1. HfO2 [Pca21], Sr on Hf's site next to a vacancy of O: HSE06 Eb (positive if bound) for Sr_Hf[2-] + V_O[2+] -> (Sr_Hf–V_O)[0] 1.95 eV, Eb (positive if bound) for Sr_Hf[2-] + V_O[1+] -> (Sr_Hf–V_O)[1-] 1.39 eV, Eb (positive if bound) for Sr_Hf[2-] + V_O[0] -> (Sr_Hf–V_O)[2-] 0.36 eV, Eb (positive if bound) for Sr_Hf[2-] + V_O[2-] -> (Sr_Hf–V_O)[4-] 0.07 eV